Computed values

ωB97M(2) with measured sublimation enthalpies predicts that the reaction Ir(EtCp)(chd)(g) + 69/2 N2O(g) → Ir(s) + 13 CO2(g) + 69/2 N2(g) + 17/2 H2O(g) (chd: 1,3-cyclohexadiene) (remark: the same calculation in ωB97M-V missed its lab check) has a reaction enthalpy ΔH at T = 298 K of -104.74 eV. ωB97M(2) with measured sublimation enthalpies gives the reaction Rh(CH2CHCH2)3(g) + 9 (CH3)2NNH2(g) → Rh(s) + 9 CH3NCH2(g) + 9 HCN(g) + 33/2 H2(g) (remark: the same calculation in ωB97M-V missed its lab check) a reaction enthalpy ΔH at T = 298 K of 10.74 eV. ωB97M(2) with measured sublimation enthalpies predicts that the reaction Ru(CH3)Cp(CO)2(g) + 5 NH3(g) → Ru(s) + 5 HCN(g) + 2 CO(g) + 7 H2(g) + CH4(g) (remark: the same calculation in ωB97M-V missed its lab check) has a reaction enthalpy ΔH at T = 298 K of 8.79 eV. ωB97M(2) with measured sublimation enthalpies predicts that the reaction MoO2I2(g) + 2 H2(g) → Mo(s) + I2(g) + 2 H2O(g) (remark: the same calculation in ωB97M-V missed its lab check) has a reaction enthalpy ΔH at T = 298 K of 0.18 eV. CCSD(T) with measured sublimation enthalpies and rev-vdW-DF2's formation energy of the solid gives the reaction 2 NiCp2(g) + 1/2 Si2Cl6(g) + 7/2 H2(g) → Ni2Si(s) + 4 CpH(g) + 3 HCl(g) a reaction enthalpy ΔH at T = 298 K of 0.14 eV. ωB97M-V with measured sublimation enthalpies and rev-vdW-DF2's formation energy of the solid gives the reaction 1/2 [NiCl2]2(g) + 8 SiH2Cl2(g) → NiSi2(s) + 6 SiHCl3(g) + 5 H2(g) (remark: this method missed its lab check) a reaction enthalpy ΔH at T = 298 K of -3.77 eV. ωB97M(2) with measured sublimation enthalpies and rev-vdW-DF2's formation energy of the solid gives TiSi2(s) formation via TiF4(g) + 4 SiH3N(CH3)2(g) → TiSi2(s) + 4 CH3NCH2(g) + 2 SiF2(g) + 8 H2(g) (remark: the same calculation in ωB97M-V missed its lab check) a reaction enthalpy ΔH at T = 298 K of 6.51 eV. ωB97M-V with measured sublimation enthalpies and rev-vdW-DF2's formation energy of the solid gives the reaction RhCp(CO)2(g) + 17/14 Al(CH3)3(g) + 1/2 H2(g) → RhAl(s) + 3/14 Al(CH3)2Cp(g) + CpH(g) + 2 CO(g) + 15/7 CH4(g) (remark: this method missed its lab check) a reaction enthalpy ΔH at T = 298 K of -2.54 eV. ωB97M-V with measured sublimation enthalpies and rev-vdW-DF2's formation energy of the solid predicts that the reaction Ir(EtCp)(cod)(g) + Al(C2H5)3(g) → IrAl(s) + cyclo[C(CCH2)CHCHCHCH](g) + 7 C2H4(g) + H2(g) (cod: 1,5-cyclooctadiene) (remark: this method missed its lab check) has a reaction enthalpy ΔH at T = 298 K of 5.01 eV. CCSD(T) with measured sublimation enthalpies gives tantalum deposition via Ta(CH3O)5(g) + 5 AlI3(g) → Ta(s) + 5 Al(CH3O)I2(g) + 5/2 I2(g) a reaction enthalpy ΔH at T = 298 K of 4.77 eV. CCSD(T) with measured sublimation enthalpies and rev-vdW-DF2's formation energy of the solid gives the reaction TaCl5(g) + 11 SiH2Cl2(g) → TaSi2(s) + 9 SiHCl3(g) + 13/2 H2(g) a reaction enthalpy ΔH at T = 298 K of -2.80 eV. CCSD(T) with measured sublimation enthalpies and rev-vdW-DF2's formation energy of the solid predicts that the reaction TiCl4(g) + 13 AlH(CH3)2(g) → Al3Ti(s) + 6 Al(CH3)3(g) + 4 Al(CH3)2Cl(g) + 13/2 H2(g) has a reaction enthalpy ΔH at T = 298 K of -7.95 eV.